Ti2Mo3Si3 (space group Ibam) by r²SCAN -> real dielectric function ε1(633 nm) -1.5, Im(ε) at 633 nm 24
La3Cu4Ga2 intermetallic (space group C2/m) by r²SCAN -> real dielectric function ε1(633 nm) -7.2, Im(ε) at 633 nm 15
Sc4Co2CuZn (space group R-3m) by r²SCAN -> real dielectric function ε1(633 nm) -0.80, Im(ε) at 633 nm 18
cobalt aluminum sulfide Co4AlS8 (space group F-43m) by r²SCAN -> real dielectric function ε1(633 nm) 12, Im(ε) at 633 nm 15
SrAu4Sn6 intermetallic (space group I-42m) by r²SCAN -> real dielectric function ε1(633 nm) -13, Im(ε) at 633 nm 27
KV2TeO8 (space group C2/m) by r²SCAN -> real dielectric function ε1(633 nm) 2.8, Im(ε) at 633 nm 1.3
platinum indium boride Pt3InB (space group R-3m) by r²SCAN -> real dielectric function ε1(633 nm) -1.2, Im(ε) at 633 nm 16
Ta2Nb6W intermetallic (space group P-1) by r²SCAN -> real dielectric function ε1(633 nm) -1.5, Im(ε) at 633 nm 18